First-principles data

r²SCAN+SOC run on WZrGe2 in P-6m2, on the lattice of WTiGe2 finished: Fermi velocity averaged over the Fermi surface = 4.070 10⁵ m/s
hybrid DFT (HSE06) run on Cd6Se5Te in P3m1, #156 finished: calculated smallest direct gap = 0.901 eV